{"formula": "Si₃H₈ on the Si-terminated (111) surface of C54-phase TiSi₂", "xc": "rev-vdW-DF2", "remark": "some starts fell apart, so it may be short-lived", "minimum adsorbate–surface Si–Ti distance [angstrom]": 2.73, "shortest bond from adsorbate Si to surface Si [angstrom]": 2.88, "minimum adsorbate–surface H–Si distance [angstrom]": 1.77, "minimum adsorbate–surface H–Ti distance [angstrom]": 1.85, "largest Si-H bond length inside the adsorbate [angstrom]": 1.88, "Si–Si bond length in the adsorbate [angstrom]": 2.36}